Simulation summary

ωB97X-D3(BJ) gives the insertion channel of the gas-phase GeH$_2$ + InCl$_3$ reaction leading to In(GeH$_2$Cl)Cl$_2$ a net atomic charge of In in the product from Hirshfeld population analysis of 0.52 e and a net atomic charge of Ge in the product from Hirshfeld population analysis of 0.23 e.